tetragonal Mn5Co2Al (#129) / r²SCAN / mean atomic volume: 13 Å3/atom
monoclinic GaAlS3 (#9) / r²SCAN / mass per unit volume: 2.92 g/cm³ / E_compound − E_competing phases: 10 meV per atom / atomisation energy per atom: 4.08 eV per atom
trigonal Ni2Pd7Te (#147) / GGA-PBEsol / formation energy per atom: -0.1 eV per atom
tetragonal Zr5FeAu2 (#140) / r²SCAN / formation energy per atom: -0.4 eV per atom
Hf4PtAu2Si (Amm2) / r²SCAN / formation energy per atom: -0.7 eV per atom
cubic polonium dioxide (#225) / r²SCAN / modulus of rigidity (G): 83.3 GPa / Young's modulus: 217 GPa
orthorhombic MgB2C2 (#64) / HSE / calculated band gap: 1.9 eV
BaAgSb (P63/mmc) / r2SCAN+rVV10 / formation energy per atom: -0.9 eV per atom
triclinic Ti5Ge (#2) / r²SCAN / calculated band gap: 0.0 eV
monoclinic Y2ZrN2S2 (#13) / r2SCAN+rVV10 / calculated band gap: 1.2 eV
Na7CuOs4Ta4O24 (R3) / r2SCAN+U / magnetic moment per atom: 0.0 μ_B/atom
LiNbO3-type zinc metastannate (#161) / HSE / calculated band gap: 3.1 eV; vs experimental value: band gap = 3.4 eV
trigonal Si16C16HCl (#156) / r²SCAN / calculated band gap: 0.6 eV
orthorhombic Li5N (#71) / r²SCAN / mean atomic volume: 14 Å3/atom
triclinic Ni2FeF7 (#2) / r2SCAN+U / maximum magnetic moment on an individual atom: 4.07 Bohr magnetons / magnetization: 0.08 T / lowest energy among non-FM spin configurations, referenced to FM: -54 meV per magnetic atom
Ti2WO6 (Pmn21) / r2SCAN+U / formation energy per atom: -2.9 eV per atom
rhombohedral Sr7LaTi2V6O24 (#166), u: 5.7, double counting: following, bands: r2scan, kelvin: 600 / r2SCAN+DMFT at 600 K with U = 5.7 eV, paramagnetic / energy gap from paramagnetic DMFT: 0.0 eV / maximum persistent local moment μ_loc (one Cartesian component, paramagnetic DMFT): 0.61 Bohr magnetons / maximum DMFT instantaneous local moment √⟨m_z²⟩: 1.60 Bohr magnetons
monoclinic Be3WMo2N6 (#8) / r²SCAN / modulus of rigidity (G): 154 GPa / Young's modulus: 383 GPa
tetragonal CuZn3O3 (#129) / r²SCAN / mass per unit volume: 6.29 g/cm³ / E_compound − E_competing phases: 288 meV per atom / atomisation energy per atom: 3.52 eV per atom / N(EF): 0.05 per eV per atom
cubic Cs2TlMnCl6 (#225) / HSE / calculated band gap: 0.0 eV
orthorhombic Na2HfS3 (#63) / HSE (remark: the crystal is unstable) / ESW width vs Na: 1.15 V
monoclinic Co2Ni4B (#12) / r²SCAN (remark: the magnetic order is undecided) / maximum magnetic moment on an individual atom: 1.99 Bohr magnetons / magnetization: 0.77 T / abs((N_↑ − N_↓)/(N_↑ + N_↓)) at EF: 47 % / lowest energy among non-FM spin configurations, referenced to FM: 0.0 meV per magnetic atom
Nb5Ge4 (Pnma) / r²SCAN / modulus of rigidity (G): 73 GPa / Young's modulus: 192 GPa
tetragonal Re2TcO7(103) (#119) / r²SCAN / surface energy γ: 1.0 J m⁻²